First-principles data

When the reaction Mo(PhEt)2* + O* → Mo(PhEt)* + cyclo[C(CH2CH3)CHCH(O)CHCHCH]* on Mo(111) (PhEt: ethylbenzene) is calculated with r²SCAN+rVV10//rev-vdW-DF2 (remark: this method puts whole depositions too far uphill), the surface reaction energy ΔE, each adsorbate in its own cell is -2.95 eV.
When the reaction OH* + aniline → NHPh* + H2O on amorphous MoO3 with 4.1 OH per nm² (a model of molybdenum's native oxide) (1.46 nm² cell) is calculated with rev-vdW-DF2//r²SCAN+rVV10 (remark: not checked against measurements; one patch of a glass that a learned potential made), the net reaction energy with reactants and products at infinite separation is -0.11 eV.
When CH3Cl(ads) → CH3(ads) + Cl(ads) on Si-terminated CoSi2(111) is calculated with r²SCAN+rVV10//rev-vdW-DF2 (remark: not checked against measurements), the surface reaction energy ΔE, each adsorbate in its own cell is -1.73 eV.
We ran HSE06-D3(BJ)//r²SCAN+rVV10 on the reaction O-H* + O-AlMe(OiPr)* → (O)2Al(OiPr)* + CH4 (later ligand exchange; following O-H* + AlMe2(OiPr) → O-AlMe(OiPr)* + CH4; the grafted Al is bonded to one O and one OH of the surface) on hydroxylated (0001) surface of α-Al2O3 with a bridging OH density of 15.3 nm⁻² (1.37 nm² supercell) (remark: not checked against measurements) and found that its E_rxn to fully separated products is -0.48 eV, its ΔE(ads. products), pre-desorption reaction energy is -0.71 eV and its energy cost of desorbing the gaseous product from the surface is 0.23 eV.